Compound  Case  Method  Remark  Result
amorphous In-Ga-Zn oxide (In:Ga:Zn = 4:2:3)  Ga atom (bonded to 4 O; 3.68 Å from the defect) at an O vacancy holding one H (charge -1; as H on metal; the missing O was bonded to 3 In; nearest metals In at 1.4 Å, In at 2.1 Å, In at 2.3 Å, Zn at 2.9 Å and Zn at 3.3 Å)  LAK on r2SCAN geometries  such values missed their lab check; a learned potential made the glass; it may ionize in a larger cell; metals trap two of the electrons, and in HSE06 such forms are almost never as stable as charge +1; the sign means little, as η is near 1  C_Q(⁷¹Ga) 15.9 MHz
gas-phase dissociative electron attachment e⁻ + BCl2(StBu) → BCl2 + StBu⁻  -  PBE0-D3(BJ)//ωB97X-D3(BJ)  not checked against measurements  minimum energy thermochemically required for the reaction at 0 K 2.41 eV
InAs (F-43m) at 6.25% Si occupancy of the In site (1.1×10²¹ Si atoms per cm³)  periodic doping, neutral charge state, lattice vectors held at pristine r2SCAN+rVV10 values, SOC off  r2SCAN  not checked against measurements; the sampled k-points may miss some valleys  EF relative to the CB edge 1.421 eV
hydrogenated amorphous silicon carbonitride (SiCN:H) with 39% H (modelled as Si36N22C28H54)  reaction Si-CH3 + HBr → Si-Br + CH4 of one molecule with one Si-CH3 bond, lowest found in a search over such bonds  r2SCAN+rVV10  this method missed its lab check on reaction energies; the glass is a bond-switching model  overall reaction energy from the separated molecule and glass to the reacted glass and gaseous by-product (negative if exothermic) -1.37 eV